First-principles data

Sr₂HfNbO₆ (space group P4/mmm) by PBEsol (remark: doubtful: it includes the strain energy of another functional's geometry) -> ΔHf -3.16 eV atom⁻¹
LiGdSe2 (space group R-3m) by HSE06 -> computed band gap 1.80 eV